Simulation summary

Crystal	System	Theory	Surface-normal KE of Hf (t = 16.08 fs) [eV]	Surface-normal KE of Hf (t = 32.89 fs) [eV]	Surface-normal KE of Hf (t = 49.74 fs) [eV]	Surface-normal KE of Hf (t = 72.19 fs) [eV]	Surface-normal KE of Hf (t = 103.07 fs) [eV]	Surface-normal KE of Hf (t = 136.75 fs) [eV]
bare HfN(100) slab	recoil ejection of Hf from the surface, single recoil event of 10.5 eV, Hf knocked outward at 0° to the surface normal, starting 0.14 Å below the highest atom, 5 Hf-N bonds to the substrate, 0.82 nm² supercell at 0 K	r2SCAN molecular dynamics	9.69	8.03	5.69	3.38	2.30	1.61